Formula & System & Theory & Remark & Nuclear quadrupole interaction constant C_Q(¹¹⁵In) [MHz] & Electric field gradient asymmetry parameter \\
\hline
amorphous oxide of In and Zn in the atomic ratio 1:2 & In atom (with a share of the trapped electrons; neighbours O at 2.09, 2.11 and 2.13 Å; nearest metal Zn at 2.74 Å; 1.59 Å from the defect) at an O vacancy (charge 0; the missing O was bonded to 2 In and 1 Zn; nearest metals In at 1.6 Å, Zn at 1.6 Å, In at 2.1 Å, Zn at 2.9 Å and Zn at 3.2 Å) & HSE06 on r²SCAN geometries & such values missed their lab check, which had only other elements; a learned potential made the glass & -117 & 0.45 \\